With HSE06+BSE, we obtain for TlSbF4 [C2, no. 5] (on the lattice of TlAsF4) a lowest direct exciton binding energy of 0.861 eV, an optical gap (lowest bright exciton) of 4.007 eV and a refractive index at λ = 589 nm from the Bethe–Salpeter equation of 2.009.
Experiment gives unstrained BN (3-coordinated, P63/mmc) a refractive index of 1.952 (at 589 nm, mean over crystal directions). Experiment gives unstrained BN (hexagonal, P63/mmc) an exciton binding energy of 130 meV, or 0.13 eV. Calculations on h-BN (-0.75% uniaxial strain along [1-100]) with G0W0+BSE yield a lowest direct exciton binding energy of 0.850 eV, an optical gap (lowest bright exciton) of 5.795 eV and a refractive index at λ = 589 nm from the Bethe–Salpeter equation of 2.106.
With HSE06+BSE, we obtain for ordered Sn0.5Ge1.5O3 [R3, no. 146] (at 0.5 GPa) (remark: doubtful: the reference from which the result counts may be unsound) a lowest direct exciton binding energy of 0.428 eV.
Calculations on PbSrF6 [R-3, no. 148] (+2.25% shear strain between [1-100] and [11-20]) with HSE06+BSE yield a lowest direct exciton binding energy of 3.323 eV, an optical gap (lowest bright exciton) of 3.413 eV and a refractive index at λ = 589 nm from the Bethe–Salpeter equation of 1.529.
With HSE06+BSE, we obtain for LuY2LaO6 [P3m1, no. 156] (remark: doubtful) a lowest direct exciton binding energy of 0.630 eV and a refractive index at λ = 589 nm from the Bethe–Salpeter equation of 2.077.
With HSE06+BSE, we obtain for Nb2MgO6 [C2/m, no. 12] a lowest direct exciton binding energy of 1.124 eV, an optical gap (lowest bright exciton) of 4.521 eV and a refractive index at λ = 589 nm from the Bethe–Salpeter equation of 2.154.
Calculations on montroydite (HgO) [Pnma] with HSE06+BSE yield a lowest direct exciton binding energy of 0.529 eV.
Calculations on LuCaNaH6 [P-6, no. 174] (-1% biaxial strain in the (0001) plane) with HSE06+BSE (remark: doubtful) yield a lowest direct exciton binding energy of 0.488 eV, an optical gap (lowest bright exciton) of 4.255 eV and a refractive index at λ = 589 nm from the Bethe–Salpeter equation of 2.347.
Calculations on WMoAgCs3O8 [P3m1, no. 156] with HSE06+BSE yield a lowest direct exciton binding energy of 1.981 eV and a refractive index at λ = 589 nm from the Bethe–Salpeter equation of 1.841.
With HSE06+BSE, we obtain for CaZr2TeO8 [Cmmm] a lowest direct exciton binding energy of 0.747 eV and a refractive index at λ = 589 nm from the Bethe–Salpeter equation of 2.052.
With HSE06+BSE, we obtain for ordered Sc0.5Al0.5N [P-4m2, no. 115] (+1% biaxial strain in the (110) plane) a lowest direct exciton binding energy of 0.453 eV and a refractive index at λ = 589 nm from the Bethe–Salpeter equation of 2.443.
Calculations on ZrSnO4 [I-4m2] with HSE06+BSE yield a lowest direct exciton binding energy of 0.621 eV, an optical gap (lowest bright exciton) of 4.605 eV and a refractive index at λ = 589 nm from the Bethe–Salpeter equation of 2.090.
Calculations on KNa2TlBrCl3 [Pm] with HSE06+BSE yield a lowest direct exciton binding energy of 0.779 eV, an optical gap (lowest bright exciton) of 3.880 eV and a refractive index at λ = 589 nm from the Bethe–Salpeter equation of 2.021.
With HSE06+BSE, we obtain for ScAuFr2Br2Cl4 [I4/mmm, no. 139] a lowest direct exciton binding energy of 1.234 eV and a refractive index at λ = 589 nm from the Bethe–Salpeter equation of 2.017.
With HSE06+BSE, we obtain for GaNaFr2Cl6 [Fm-3m, no. 225] a lowest direct exciton binding energy of 0.917 eV and a refractive index at λ = 589 nm from the Bethe–Salpeter equation of 1.902.
With G0W0+BSE, we obtain for TaScCaBaO6 [F-43m, no. 216] a lowest direct exciton binding energy of 0.470 eV and a refractive index at λ = 589 nm from the Bethe–Salpeter equation of 2.150.
With HSE06+BSE, we obtain for Ba2Nb2O7 [C2/m] a lowest direct exciton binding energy of 1.685 eV, an optical gap (lowest bright exciton) of 4.424 eV and a refractive index at λ = 589 nm from the Bethe–Salpeter equation of 1.905.
With G0W0+BSE, we obtain for PCl2Br [P1, no. 1] (on the lattice of AsCl2Br) a lowest direct exciton binding energy of 0.995 eV, an optical gap (lowest bright exciton) of 3.547 eV and a refractive index at λ = 589 nm from the Bethe–Salpeter equation of 1.973.
Calculations on ZrLiCsF6 [P312, no. 149] with HSE06+BSE yield a lowest direct exciton binding energy of 3.677 eV, an optical gap (lowest bright exciton) of 6.356 eV and a refractive index at λ = 589 nm from the Bethe–Salpeter equation of 1.520.
With HSE06+BSE, we obtain for Lu2WO6 [I-42m] (remark: doubtful) a lowest direct exciton binding energy of 1.478 eV, an optical gap (lowest bright exciton) of 4.715 eV and a refractive index at λ = 589 nm from the Bethe–Salpeter equation of 2.013.
With HSE06+BSE, we obtain for MgNaPO4 [I-4, no. 82] (at 20 GPa) a lowest direct exciton binding energy of 1.456 eV and a refractive index at λ = 589 nm from the Bethe–Salpeter equation of 1.579.
With HSE06+BSE, we obtain for Zn2MgF6 [P-31m, no. 162] a lowest direct exciton binding energy of 1.650 eV, an optical gap (lowest bright exciton) of 6.021 eV and a refractive index at λ = 589 nm from the Bethe–Salpeter equation of 1.546.
Calculations on BaB2GeO6 [R-3, no. 148] with HSE06+BSE yield a lowest direct exciton binding energy of 1.039 eV and a refractive index at λ = 589 nm from the Bethe–Salpeter equation of 1.855.
Calculations on K2MgSiS4 [I-42m] with HSE06+BSE yield a lowest direct exciton binding energy of 0.529 eV and a refractive index at λ = 589 nm from the Bethe–Salpeter equation of 2.222.